First-principles data

formula  case  method  remark  result
free-standing slab model of the anatase (I41/amd) TiO2 (101) surface containing 6 cation layers  2×1 cell, bare, 1 La_Ti + 1 H_i per 39 Å² cell, dopants in the middle layers  LDA on r2SCAN+rVV10 geometries  not checked against measurements  solution energy (taking up hexagonal La2O3 and H2O and giving off rutile TiO2) 1.247 eV per La; vacuum-level step change abs(ΔE_vac(doped) − ΔE_vac(undoped)) 0.08 eV
a free-standing (001) film of 6 cation layers cut from polar orthorhombic (Pca21) ZrO2  polar axis c, 1×2 cell, with 2 × (OH⁻ added on the positive face and H⁺ added on the negative face), doped with 1 La for Zr and 1 interstitial H per 53 Å² cell, dopants in the outermost cation layer at the polarization's negative face  PBEsol on r2SCAN+rVV10 geometries  not checked against measurements  solution energy with chemical potentials set by H2O, hexagonal La2O3 and monoclinic ZrO2 -1.928 eV per La
antipolar o-Hf0.5Zr0.5O2 (001) film (Pbca, freestanding, 6 cation layers thick)  indexed on a 10.0 × 5.2 × 5.1 Å cell, Hf and Zr in alternate planes, bare, doped with 1 La for Hf and 1 interstitial H per 53 Å² cell, dopants in the second cation layer  PBEsol on r2SCAN+rVV10 geometries  not checked against measurements  solution energy with chemical potentials set by H2O, hexagonal La2O3 and monoclinic HfO2 -0.721 eV per La; change in the vacuum level difference across the slab relative to the undoped slab (surface closer to the dopants minus surface farther away) -0.04 eV
slab model of the monoclinic HfO2 (-111) surface (P21/c, free-standing, 6 cation layers)  p(2×1), clean surfaces, 2 La on Hf sites plus 1 O vacancy per 87 Å², dopants one cation layer below the surface  r2SCAN+rVV10  not checked against measurements  energy of solution of lanthanum from hexagonal La2O3, forming monoclinic HfO2 1.112 eV per La; change in the vacuum level difference across the slab relative to the undoped slab (surface closer to the dopants minus surface farther away) -0.18 eV